Simulation summary

When the reaction AlCpI* → Al(Cp)* + I* on Al/Cu-terminated η2-CuAl(001) (axes b < c < a) is calculated with optB88-vdW//rev-vdW-DF2 (remark: the same calculation in rev-vdW-DF2 missed its lab check; an adsorbate has partly split), the activation barrier from the adsorbed reactant is 0.26 eV.
When the reaction SiH3N(CH3)2* → N(CH3)2* + SiH3* on Si-terminated Mo3Si(110) precovered with 8.9 Si per nm² (1.35 nm² cell) is calculated with rev-vdW-DF2 (remark: this method missed its lab check on clean surfaces' barriers), the activation barrier from the adsorbed reactant is 0.17 eV and the energy of the transition state relative to the gas-phase reactant is -0.76 eV.
When the reaction Ti(CH3)Cl3* → Ti(CH2)Cl3* + H* on Al-terminated γ-TiAl(110) precovered with 6.6 C2H5 per nm² (1.37 nm² surface supercell) is calculated with rev-vdW-DF2 (remark: this method missed its lab check on clean surfaces' barriers; the surface itself rearranges; an adsorbed state may be short-lived; the layer rearranges into a higher form than its reference, and a lower one may exist; may include a further rebuilding of the surface), the activation barrier from the adsorbed reactant is 2.75 eV.
We ran r2SCAN+rVV10//rev-vdW-DF2 on the loss of one H atom from adsorbed CH₂ to the Ir(100) surface, leaving CH* and H* (remark: the same calculation in rev-vdW-DF2 missed its lab check) and found that its activation barrier from the adsorbed reactant is 0.20 eV.
When the formation of Al(N(CH₃)₂)3* and Cl* from Al(N(CH₃)₂)3Cl* on the Ni₂Al₃(101̄1) slab terminated by Al atoms is calculated with rev-vdW-DF2 (remark: this method missed its lab check), the activation barrier from the adsorbed reactant is 0.85 eV.
We ran rev-vdW-DF2 on the reaction HfHCpCl2* → HfCpCl2* + H* on Hf/N-terminated HfN(100) (remark: this method missed its lab check) and found that its activation barrier from the adsorbed reactant is 1.03 eV.
When the reaction NH3* → NH2* + H* on Mo(110) precovered with 6.2 I per nm² (1.12 nm² cell) is calculated with RPBE//rev-vdW-DF2, the activation barrier from the adsorbed reactant is 1.12 eV, the reverse activation barrier from the separately adsorbed products is 1.53 eV and the energy of the transition state less that on the clean surface, both relative to the gas is 0.67 eV.
When c-[C(O)CCHCH₂CHCCH₂CH₂]* → CCHCH₂CHCCH₂CH₂CO* on Pt(111) is calculated with r2SCAN+rVV10//rev-vdW-DF2 (remark: the same calculation in rev-vdW-DF2 missed its lab check), the activation barrier from the adsorbed reactant is 0.92 eV.
We ran RPBE//rev-vdW-DF2 on the dissociation of adsorbed SiHI₂ into adsorbed SiHI and I on the Co/Si-terminated CoSi₂(110) surface and found that its activation barrier from the adsorbed reactant is 0.12 eV.
When the dissociation of Al(C₂H₅)₃* into Al(C₂H₅)₂* and C₂H₅* on the Al-terminated Al₃Ti(110) slab precovered by C₂H₅ at 5.0 per nm² (1.4 nm² surface supercell) is calculated with rev-vdW-DF2 (remark: this method missed its lab check on clean surfaces' barriers; it may split as it lands; the layer rearranges into a higher form than its reference, and a lower one may exist; further bonds break past the saddle), the activation barrier from the adsorbed reactant is 1.24 eV.
When splitting of chemisorbed AlH₂(CH₃) into adsorbed AlH(CH₃) and a hydrogen adatom on Al-terminated NiAl(100) is calculated with optB88-vdW//rev-vdW-DF2 (remark: the same calculation in rev-vdW-DF2 missed its lab check), the activation barrier from the adsorbed reactant is 0.38 eV and the energy of the transition state relative to the gas-phase reactant is -2.36 eV.
We ran r2SCAN+rVV10//rev-vdW-DF2 on the reaction HF* → F* + H* on Si-terminated TaSi2(10-12) precovered with 19.6 F per nm² (1.53 nm² cell) (remark: the same calculation in rev-vdW-DF2 missed its lab check on clean surfaces' barriers; the surface itself rearranges; the layer rearranges into a lower form than its reference; the layer has a lower arrangement that the search missed; counts from the reactant's rearranged layer; the top may be too high, as its layer is in a higher form than the reactant's; may include a further rebuilding of the surface; a lower path, on which other bonds change too, may exist) and found that its activation barrier from the adsorbed reactant is 2.49 eV.
We ran r2SCAN+rVV10//rev-vdW-DF2 on the reaction RhCl(CO)₂* → RhCl(CO)* + CO* on Al/Rh-terminated RhAl(110) precovered with 5.9 Cl per nm² (1.01 nm² surface supercell) (remark: the same calculation in rev-vdW-DF2 missed its lab check on clean surfaces' barriers; an adsorbed state may be short-lived) and found that its activation barrier from the adsorbed reactant is 0.65 eV.
When the decomposition of surface-bound SiH₂F to surface-bound SiHF and H on Si-terminated ZrSi₂(021) (c < a < b) is calculated with optB88-vdW//rev-vdW-DF2 (remark: the same calculation in rev-vdW-DF2 missed its lab check), the activation barrier from the adsorbed reactant is 0.61 eV.
We ran r2SCAN+rVV10//rev-vdW-DF2 on the reaction CH3CH(CH3)OH* → CH3CH(CH2)OH* + H* on Ru(0001) precovered with 1.9 chd per nm² (1.59 nm² cell, chd: 1,3-cyclohexadiene) (remark: the same calculation in rev-vdW-DF2 missed its lab check on clean surfaces' barriers) and found that its activation barrier from the adsorbed reactant is 0.73 eV.
We ran rev-vdW-DF2 on the reaction Ti(N(CH3)2)3(Cp)* → Ti(N(CH3)2)3* + (Cp)* on Si-terminated C54-TiSi2(111) precovered with 4.4 I per nm² (1.82 nm² surface supercell) (remark: this method missed its lab check on clean surfaces' barriers; the layer rearranges into a higher form than its reference, and a lower one may exist; only an estimate, as no saddle converged) and found that its activation barrier from the adsorbed reactant is 1.51 eV and its energy of the transition state relative to the gas-phase reactant is 0.93 eV.
We ran r2SCAN+rVV10//rev-vdW-DF2 on the reaction Ru(dmbd)(CO)3* → Ru(dmbd)(CO)2* + CO* on Al-terminated RuAl(100) precovered with 1.9 CH3CH(CH2)CH3 per nm² (1.61 nm² cell, dmbd: 2,3-dimethylbutadiene) (remark: the same calculation in rev-vdW-DF2 missed its lab check on clean surfaces' barriers; the saddle has no imaginary mode on a rigid slab) and found that its activation barrier from the adsorbed reactant is 0.62 eV and its energy of the transition state less that on the clean surface, both relative to the gas is -0.31 eV.
When the reaction N2H4* → NH2NH* + H* on Rh(211) precovered with 1.7 acac per nm² (1.78 nm² cell, acac: acetylacetonate) is calculated with rev-vdW-DF2 (remark: this method missed its lab check on clean surfaces' barriers), the activation barrier from the adsorbed reactant is 0.88 eV and the reverse activation barrier from the separately adsorbed products is 1.02 eV.
When the reaction MoCl5* → MoCl4* + Cl* on Si-terminated tetragonal MoSi2(112) precovered with 6.5 CH3 per nm² (1.24 nm² cell) is calculated with optB88-vdW//rev-vdW-DF2 (remark: the same calculation in rev-vdW-DF2 missed its lab check on clean surfaces' barriers; the surface itself rearranges; includes a transfer of charge that depends on the cell, and is probably overstated; it may split as it lands; the layer has a lower arrangement that the search missed; may include a further rebuilding of the surface), the activation barrier from the adsorbed reactant is 0.50 eV.
When the reaction SiH3CH3* → CH3* + SiH3* on Ni-terminated δ-Ni2Si(100) (axes b < a < c) precovered with 5.7 Cl per nm² (1.05 nm² surface supercell) is calculated with rev-vdW-DF2 (remark: this method missed its lab check on clean surfaces' barriers; the layer rearranges into a higher form than its reference, and a lower one may exist; the barrier may be too low, as DFT didn't follow the whole path), the activation barrier from the adsorbed reactant is 1.35 eV, the reverse activation barrier from the separately adsorbed products is 1.19 eV and the energy of the transition state relative to the gas-phase reactant is -0.13 eV.
We ran rev-vdW-DF2 on SiH₃CH₃* dissociation to SiH₂CH₃* and H* on the Co/Si-terminated CoSi(100) surface at a preadsorbed CH₃ coverage of 6.8 nm⁻² (1.17 nm² surface supercell) (remark: this method missed its lab check on clean surfaces' barriers; the layer rearranges into a higher form than its reference, and a lower one may exist) and found that its activation barrier from the adsorbed reactant is 0.19 eV, its reverse activation barrier from the separately adsorbed products is 0.48 eV and its energy of the transition state less that on the clean surface, both relative to the gas is 0.76 eV.
We ran rev-vdW-DF2 on the reaction NiCp(NO)* → Ni(cyclo[CCHCHCHCH])(NO)* + H* on Si-terminated NiSi2(111) precovered with 2.6 N(CH3)2 per nm² (1.15 nm² surface supercell) (remark: this method missed its lab check on clean surfaces' barriers; the barrier may be too low, as DFT didn't follow the whole path) and found that its activation barrier from the adsorbed reactant is 1.38 eV and its energy of the transition state relative to the gas-phase reactant is 0.15 eV.
When the reaction Al(N(CH3)2)Br* → Al(N(CH3)2)* + Br* on Al-terminated D023-ZrAl3(110) is calculated with RPBE//rev-vdW-DF2, the activation barrier from the adsorbed reactant is 0.52 eV.
When the reaction Al(C2H5)2(Cp)* → Al(C2H5)2* + (Cp)* on Al/Cu-terminated θ-CuAl2(101) is calculated with RPBE//rev-vdW-DF2, the activation barrier from the adsorbed reactant is 0.28 eV and the energy of the transition state relative to the gas-phase reactant is 0.34 eV.